| formula | space group | case | method | remark | transition level above valence band (-1/-3) [eV] | pressure coefficient of the transition level's height above the valence band (-1/-3) [meV/GPa] | pressure coefficient of the transition level's depth below the conduction band (-1/-3) [meV/GPa] |
|---|---|---|---|---|---|---|---|
| HfO2 (hafnium oxide) | Pca2_1 | defect pair of the hydrogen interstitial and interstitial oxygen, in its lowest form at each charge | hybrid DFT (HSE06) | not checked against measurements | 4.29 | 5 | 4 |